Calculated properties

At the r2SCAN+rVV10 level, Hg2Sn2Sb3As (C2, #5) shows an incompressibility of 48 GPa.
At the r²SCAN level, the (110) facet of CoCu3Al4 (P4/mmm, #123) shows a surface energy σ of 1.32 J m⁻².
At the r²SCAN level, Mg2Ag (I4/mmm, #139) shows a mass per unit volume of 4.50 g/cm³, an energy above the convex hull of competing phases of 10 meV atom⁻¹, a cohesive energy (E_coh) of 2.25 eV/atom and a D(EF) of 0.25 per eV per atom.
According to Ziman's formula (on r2SCAN's electron-phonon coupling, with PBEsol's spin-orbit correction), Ta2BC (Cmcm) has a r2SCAN phonon-limited temperature coefficient of resistivity α at 300 K with any correction for spin-orbit coupling of 0.395 % per K.
According to r²SCAN, RePO5 (C2/c, #15) has a maximum local magnetic moment of 0.37 μB, a saturation magnetic polarisation Js of 0.00 T and an energy gain of the FM state over the most stable alternative spin configuration of -19 meV per magnetic atom.
At the G0W0 from r2SCAN level, AgAuCd2 (Fm-3m) shows a G0W0 electron lifetime at 2 eV of 29.0 fs, a mean free path for inelastic scattering of 2 eV electrons at the G0W0 level of 35.6 nm, a mean free path for inelastic scattering of 5 eV electrons at the G0W0 level of 5.9 nm, a G0W0 quasiparticle lifetime of holes 2 eV below the Fermi level of 14.0 fs and an inelastic scattering length of holes at 2 eV in the G0W0 approximation of 16.5 nm.
According to full matrix elements in PBEsol, on HSE06's bands, Cd2ZnS3 (Imm2, #44) has a μp (full-matrix-element calculation) of 34 cm2/V·s.
According to r²SCAN, Ho4NiGa12 (Im-3m, #229) has an E_form of -0.60 eV/atom.
According to r²SCAN, Sc3TiPd4 (P4/mmm, #123) has a G-modulus of 38 GPa and a modulus of elasticity of 103 GPa.
At the r²SCAN level, Sr3In11 (Immm) shows a magnetic moment per atom of 0.00 μB/atom.
According to r²SCAN, Ba3CoO5 (P4/ncc, #130) has a maximum local magnetic moment of 2.91 μB, a saturation magnetic polarisation Js of 0.00 T and an energy gain of the FM state over the most stable alternative spin configuration of -3 meV per magnetic atom.
According to strained cells' levels (r2SCAN, without spin-orbit coupling), Al2CS (I-42d) has a conduction-band deformation potential of 3.3 eV.
According to HSE06, SrZn2O3 (Cmc21) has a calculated Eg (direct) of 3.31 eV, a calculated band gap in the presence of spin-orbit coupling of 3.31 eV, a mass per unit volume of 5.16 g/cm³ and an energy above the convex hull of competing phases of 7 meV atom⁻¹.
According to a fit to the RPA's screening (on r2SCAN's bands), SrAgP (P63/mmc, #194) has an inverse screening length of 1.26 Å⁻¹.
According to vdW-DF-cx, HfTaSe (P4/nmm, #129) has an E_form of -0.78 eV/atom.
According to r2SCAN+rVV10, ZnAlSbTe (R3m, #160) has a cell volume per atom of 28.7 Å³/atom.